1. monoclinic LaBS₃ in C2/m, Si_B defect, 1 of 8 replaced: hybrid DFT (HSE06) substitution energy 1.1 eV
2. orthorhombic RbKPtTe₂ in Imm2, Cs_Rb defect, 1 of 8 replaced: hybrid DFT (HSE06) substitution energy 0.0 eV